{"formula": "α-Al₂O₃", "sg": "R3̄c, rhombohedral", "case": "Y_{Al}–La_{Al} pair, charge +1, spin 1/2, about C1 symmetry, nucleus: Al with 6 O at 1.84 to 1.97 Å, 1.87 Å from the atom with the most spin", "xc": "HSE06", "remark": "the isotropic part lacks core polarization", "isotropic ²⁷Al hyperfine coupling a [MHz]": -10.6, "axial ²⁷Al hyperfine coupling b (A∥ = a + 2b) [MHz]": 0.70}
{"formula": "AlN", "case": "Si_{Al}–B_{Al} pair, charge 0, spin 1/2, about C1 symmetry, nucleus: Al with 4 N at 1.88 to 1.94 Å and 1 B at 2.46 Å, 2.46 Å from the atom with the most spin", "xc": "PBEsol on HSE06 geometries", "remark": "the isotropic part lacks core polarization", "isotropic ²⁷Al hyperfine coupling a [MHz]": -1.27, "axial ²⁷Al hyperfine coupling b (A∥ = a + 2b) [MHz]": 6.15}